First-principles data

According to PBEsol, Ta substituting for Sc in Sc2CrPt9 (space group P4/mmm) (1 in 4) has a density of states N(E) averaged over approximately EF ± 0.4 eV of 0.745 states/eV per atom, a near-EF spin polarization of 40.67 %, a net μ_spin per cell of 5.329 Bohr magnetons and a maximum spin magnetic moment on a single atom of 2.911 Bohr magnetons.
At the r2SCAN+SOC level, Cr substituting for W (site 1 of 2) in TiW4Si10 (space group I4/mmm) (25% Cr) shows a density of states N(E) averaged over approximately EF ± 0.4 eV of 0.191 states/eV per atom.
According to HSE06, Ti₃Ga₂N (space group P4₁32) has a density of states N(E) averaged over approximately EF ± 0.4 eV of 0.471 states/eV per atom.
According to LDA, Ga(Sn) (4-fold site) in Au₂AgSn₄ (space group R-3m) (25% Ga-doped) has a density of states N(E) averaged over approximately EF ± 0.4 eV of 0.365 states/eV per atom.
According to rev-vdW-DF2, V₂TaMoS₈ (space group Imm2) (remark: doubtful: the average over energy may be far from the value at the Fermi level itself, and can even change the other way) has a density of states N(E) averaged over approximately EF ± 0.4 eV of 0.499 states/eV per atom.
According to HSE06, Lu(La) in CaLaPdCu (space group F-43m) (1-in-8 replacement) has a density of states N(E) averaged over approximately EF ± 0.4 eV of 0.546 states/eV per atom.
According to r2SCAN, CoPd₅As (space group P4/mmm) has a density of states N(E) averaged over approximately EF ± 0.4 eV of 0.419 states/eV per atom and a maximum spin magnetic moment on a single atom of 2.481 Bohr magnetons.
At the HSE06 level, v(Si)⁰ in La₂Cu₃Si (space group P6₃/mmc) (supercell of 36 atoms) shows a density of states N(E) averaged over approximately EF ± 0.4 eV of 0.360 states/eV per atom.